Computed values

With ωB97M-V/SMD//B3LYP-D4, we obtain for the Si-N cleavage reaction in the SiN_x wet etch by aqueous NH3 (model cluster Si(NH2)2F-NHSiH3) (plus 3 explicit H2O, etchant conc. 1 M, proceeding associatively) (remark: this method missed its lab check) a Gibbs free energy of the reactant complex relative to the separated reactants at 25 °C of 28.4 kJ mol⁻¹, a ΔG of the first intermediate (adduct) vs. separated reactants at 25 °C of 27.1 kJ mol⁻¹, a Gibbs energy ΔG of transition state 2 (transfer of hydrogen) relative to the infinitely separated reactants at 25 °C of 27.5 kJ mol⁻¹, a ΔG of the second intermediate vs. separated reactants (adduct, 25 °C) of -17.4 kJ mol⁻¹, a TS3 free energy referenced to the free reactants (Si-N bond making, 25 °C) of 47.2 kJ mol⁻¹ and a relative Gibbs energy of intermediate 3 (adduct, 25 °C, separated reactants = 0) of 33.2 kJ mol⁻¹. Calculations on the aqueous cleavage of the B-N bond of B(NH2)(OH)-NHB(NH2)2 (a cluster model of boron nitride) by HF2⁻ (plus 3 explicit H2O, etchant conc. 1 M, proceeding associatively) with ωB97M-V/C-PCM//B3LYP-D4 (remark: this method missed its lab check) yield a Gibbs free energy of the reactant complex relative to the separated reactants at 25 °C of 40.3 kJ mol⁻¹, a Gibbs free energy of the first transition state (B-F bond formation) relative to the separated reactants at 25 °C of 67.1 kJ mol⁻¹, a ΔG of the first intermediate (adduct) vs. separated reactants at 25 °C of 12.9 kJ mol⁻¹, a Gibbs energy ΔG of transition state 2 (transfer of hydrogen) relative to the infinitely separated reactants at 25 °C of 60.7 kJ mol⁻¹, a ΔG of the second intermediate vs. separated reactants (adduct, 25 °C) of 61.9 kJ mol⁻¹ and a relative Gibbs energy of intermediate 3 (adduct, 25 °C, separated reactants = 0) of 36.6 kJ mol⁻¹. With PBE0-D3(BJ)/SMD//B3LYP-D4, we obtain for the aqueous-phase oxidation of Si(SiH3)2(OH)-SiH3 (a model cluster for silicon) by ClO⁻ at the Si-Si bond (reactants plus 3 explicit H2O, etchant conc. 1 M, multistep oxidative route) (remark: this method missed its lab check) a Gibbs free energy of the reactant complex relative to the separated reactants at 25 °C of 13.0 kJ mol⁻¹, a Gibbs free energy of the first transition state (Si-O bond formation) relative to the separated reactants at 25 °C of 40.5 kJ mol⁻¹, a Gibbs energy of the uncleaved intermediate referenced to infinitely separated reactants at 25 °C of 30.7 kJ mol⁻¹, a Gibbs energy of the second transition state relative to the separated reactants (Si-O forms, Si-Si breaks and O-Cl breaks, 25 °C) of 36.6 kJ/mol and a G_rel of the product complex (25 °C, reference: infinitely separated reactants) of -454.2 kJ mol⁻¹. Calculations on OH⁻ attack on Si(GeH3)(SiH3)2–H (molecular model of SiGe) in water with rupture of the Si–H bond (plus 3 explicit H2O, etchant conc. 1 M, proceeding associatively) with PBE0-D3(BJ)/SMD//B3LYP-D4 (remark: this method missed its lab check) yield a Gibbs free energy of the reactant complex relative to the separated reactants at 25 °C of 31.2 kJ mol⁻¹, a Gibbs free energy of the first transition state (Si-O bond formation) relative to the separated reactants at 25 °C of 58.0 kJ mol⁻¹, a ΔGIM relative to the sum of the isolated reactants (adduct intermediate, T = 25 °C) of 29.4 kJ mol⁻¹, a Gibbs free energy of TS2 (Si–H bond cleavage with H transfer) relative to the separated reactants at 25 °C of 79.7 kJ mol⁻¹ and a G_rel of the product complex (25 °C, reference: infinitely separated reactants) of -44.1 kJ mol⁻¹. With ωB97M-V/SMD//B3LYP-D4, we obtain for SiF3–OSi(OH)3 + H2O (aqueous Si–O cleavage, SiO2 cluster model) (neat H₂O, associative path, 3 added explicit H₂O) (remark: this method missed its lab check) a Gibbs free energy of the reactant complex relative to the separated reactants at 25 °C of 8.1 kJ mol⁻¹, a Gibbs free energy of the first transition state (Si-O bond formation) relative to the separated reactants at 25 °C of 19.1 kJ mol⁻¹, a ΔG of the first intermediate (adduct) vs. separated reactants at 25 °C of 7.0 kJ mol⁻¹, a ΔG of the second intermediate vs. separated reactants (adduct, 25 °C) of 7.0 kJ mol⁻¹, a ΔG‡ for H transfer via TS3 measured from the separated reactants at 25 °C of 27.2 kJ mol⁻¹ and a relative Gibbs energy of intermediate 3 (adduct, 25 °C, separated reactants = 0) of 24.6 kJ mol⁻¹. With r²SCAN-D4/SMD//B3LYP-D4, we obtain for the Si-Si cleavage reaction between F⁻(aq) and the SiH2(OH)-SiH3 cluster model of silicon (plus 3 explicit H2O, etchant conc. 1 M, proceeding associatively) (remark: this method missed its lab check) a Gibbs free energy of the reactant complex relative to the separated reactants at 25 °C of 14.8 kJ mol⁻¹, a Gibbs free energy of the first transition state (Si-F bond formation) relative to the separated reactants at 25 °C of 45.3 kJ mol⁻¹, a ΔG of the first intermediate (adduct) vs. separated reactants at 25 °C of 30.2 kJ mol⁻¹, a ΔG(separated reactants → TS2) for Si–Si bond cleavage at 25 °C of 47.5 kJ mol⁻¹, a free energy of intermediate 2, with the bond cleaved and a new group on the centre, relative to the isolated reactants at 25 °C of 40.2 kJ mol⁻¹ and a G_rel of the product complex (25 °C, reference: infinitely separated reactants) of -69.1 kJ mol⁻¹. Calculations on the oxidation of the silicon model compound SiH(SiH3)2–H at the Si–H bond with HO2⁻ in water (1 further explicit water, etchant at 1 mol/L, multistep oxidation) with DLPNO-CCSD(T)/CBS//B3LYP-D4 plus ωB97M-V/SMD solvation (remark: this method missed its lab check; with so few waters the separated reactants lie too high, so the etchant seems too reactive) yield a Gibbs free energy of the reactant complex relative to the separated reactants at 25 °C of 30.3 kJ mol⁻¹, a ΔGIM relative to the sum of the isolated reactants (adduct intermediate, T = 25 °C) of 13.9 kJ mol⁻¹, a ΔG(TS2) vs. separated reactants (H–O forming, Si–H and O–O breaking, 25 °C) of 58.7 kJ mol⁻¹ and a G_rel of the product complex (25 °C, reference: infinitely separated reactants) of -426.5 kJ mol⁻¹. Calculations on the cleavage of the Si-N bond in Si(NHSiH3)2F-NHSiH3 (Si3N4 cluster model) by aqueous F⁻ in the presence of NH4⁺ (1 M pre-complexed etchant, +3 explicit H2O, associative route) with PBE0-D3(BJ)/SMD//B3LYP-D4 (remark: this method missed its lab check) yield a Gibbs free energy of the reactant complex relative to the separated reactants at 25 °C of 21.3 kJ mol⁻¹, a Gibbs free energy of the first transition state (Si-F bond formation) relative to the separated reactants at 25 °C of 48.0 kJ mol⁻¹, a ΔG of the first intermediate (adduct) vs. separated reactants at 25 °C of 12.7 kJ mol⁻¹, a Gibbs energy ΔG of transition state 2 (transfer of hydrogen) relative to the infinitely separated reactants at 25 °C of 26.6 kJ mol⁻¹, a ΔG of the second intermediate vs. separated reactants (adduct, 25 °C) of 25.4 kJ mol⁻¹ and a relative Gibbs energy of TS3 (Si-N scission, 25 °C, separated reactants = 0) of 44.3 kJ mol⁻¹. With ωB97M-V/C-PCM//B3LYP-D4, we obtain for aqueous-phase Si–O bond rupture by OH⁻ in a strained SiO2 model (Si(OH)2-O unit of the Si(OH)2O(SiH2O) ring) (plus 3 explicit H2O, etchant conc. 1 M, proceeding associatively) (remark: this method missed its lab check) a Gibbs free energy of the reactant complex relative to the separated reactants at 25 °C of -34.2 kJ mol⁻¹, a ΔG of the first intermediate (adduct) vs. separated reactants at 25 °C of 7.8 kJ mol⁻¹, a Gibbs energy ΔG of transition state 2 (transfer of hydrogen) relative to the infinitely separated reactants at 25 °C of 11.2 kJ mol⁻¹, a ΔG of the second intermediate vs. separated reactants (adduct, 25 °C) of 5.8 kJ mol⁻¹, a relative Gibbs energy of intermediate 3 (adduct, 25 °C, separated reactants = 0) of -58.5 kJ mol⁻¹ and a relative Gibbs energy of TS4 (Si-O bond breaking, 25 °C, separated reactants set to zero) of -56.4 kJ mol⁻¹. Calculations on the Si–C cleavage reaction Si(OSiH3)3–CH3 + OH⁻ + N(CH3)4⁺ in water (cluster model of low-κ OSG) (1 M pre-complexed etchant, +3 explicit H2O, associative route) with ωB97M-V/C-PCM//B3LYP-D4 (remark: this method missed its lab check) yield a Gibbs free energy of the reactant complex relative to the separated reactants at 25 °C of 37.6 kJ mol⁻¹, a Gibbs free energy of the first transition state (Si-O bond formation) relative to the separated reactants at 25 °C of 44.8 kJ mol⁻¹, a ΔGIM relative to the sum of the isolated reactants (adduct intermediate, T = 25 °C) of 8.7 kJ mol⁻¹, a Gibbs free energy of TS2 (Si–C bond cleavage with H transfer) relative to the separated reactants at 25 °C of 117.8 kJ mol⁻¹ and a G_rel of the product complex (25 °C, reference: infinitely separated reactants) of -114.4 kJ mol⁻¹. Calculations on the aqueous oxidation of the Si-H bond of Si(SiH3)3-H (a cluster model of silicon) by H2O2 with NH3 (3 additional explicit water molecules, 1 M preassociated etchant, stepwise oxidation) with ωB97M-V/C-PCM//B3LYP-D4 (remark: this method missed its lab check) yield a Gibbs free energy of the reactant complex relative to the separated reactants at 25 °C of 38.7 kJ mol⁻¹, a Gibbs free energy of the first transition state (Si-O bond formation) relative to the separated reactants at 25 °C of 74.8 kJ mol⁻¹, a ΔGIM relative to the sum of the isolated reactants (adduct intermediate, T = 25 °C) of 62.4 kJ mol⁻¹ and a G_rel of the product complex (25 °C, reference: infinitely separated reactants) of -373.1 kJ mol⁻¹. With ωB97M-V/SMD//B3LYP-D4, we obtain for the aqueous cleavage of the Si-C bond of Si(OH)3-CH=CH2 (a cluster model of a low-k film, as made or after a plasma) by F⁻ (3 further explicit waters, etchant at 1 mol/L, associative path) (remark: this method missed its lab check) a Gibbs free energy of the reactant complex relative to the separated reactants at 25 °C of 17.7 kJ mol⁻¹, a Gibbs free energy of the first transition state (Si-F bond formation) relative to the separated reactants at 25 °C of 51.6 kJ mol⁻¹, a ΔGIM relative to the sum of the isolated reactants (adduct intermediate, T = 25 °C) of 40.7 kJ mol⁻¹, a TS2 free energy relative to the reactants at infinite separation (Si-C breaking, transfer of 2 H, T = 25 °C) of 141.2 kJ mol⁻¹ and a G_rel of the product complex (25 °C, reference: infinitely separated reactants) of -63.8 kJ mol⁻¹.